According to r²SCAN+rVV10, WGa31Sb8As24 (Cm) has a maximum local moment m_max of 1.39 μB and a magnetization of 0.02 T.